First-principles data

monoclinic TiSi2C3 (space group #8), neutral Si vacancy (V(Si)) (site 2 of 4), 48-atom supercell, referenced to the pure elements | r2SCAN-L (remark: doubtful: it includes the strain energy of another functional's geometry) | formation energy 5.12 eV